DFT (PBEsol) predicts that interstitial W in monoclinic HfO2 (P21/c) (in the lowest form on its migration path) (remark: a rival form or path lies close; not checked against measurements) has a relaxation volume ΔV_rel of the +2 charge state, Fermi energy at the valence band edge of 13.2 Å^3 and an Ω_rel for q = +2 with EF at the conduction-band minimum of 16.2 Å^3.

r2SCAN meta-GGA gives the point defect Mo_i in 4H-silicon carbide (in its lowest form at each charge) (remark: not checked against measurements) a relaxation volume in charge state 0 of 14.7 Å^3, a formation energy sensitivity to equibiaxial tensile strain in the (001) plane for the defect with charge 0, ∂E_form/∂ε of -535 meV/% and a formation energy change per unit tensile strain under [100] uniaxial stress, defect charge 0 of -214 meV/%.